cobalt phosphosulfide(110) slab (space group Pmn2$_1$), 13.3 Å thick by hybrid DFT (HSE06) -> electron affinity 4.67 eV